Computed values

(01-12) surface of α-AlF3 at its pentacoordinate site, ligand transfer F* + SOCl2 → Cl* + SOFCl, which hands Cl to a top Al atom (originally bonded to 5 F), 1.92 nm² cell
functional: r2SCAN+rVV10
Cl-Al distance at the transition state (a bond that the reaction forms): 2.20 Å
S-F distance at the transition state (a bond that the reaction forms): 2.19 Å
S-Cl distance at the transition state (a bond that the reaction breaks): 3.30 Å
F-Al distance at the transition state (a bond that the reaction breaks): 1.75 Å
lower bound on the transition state's imaginary frequency: 128 cm-1

amorphous AlOF model, ligand transfer F* + SnCl4 → Cl* + SnFCl3, which hands Cl to a top Al atom (originally bonded to 4 F and 2 O), 1.39 nm² cell
functional: r2SCAN+rVV10
remark: one site of one small amorphous model; the starting site has a lower form
Cl-Al distance at the transition state (a bond that the reaction forms): 2.31 Å
Sn-F distance at the transition state (a bond that the reaction forms): 2.02 Å
Sn-Cl distance at the transition state (a bond that the reaction breaks): 3.97 Å
F-Al distance at the transition state (a bond that the reaction breaks): 1.82 Å
lower bound on the transition state's imaginary frequency: 50 cm-1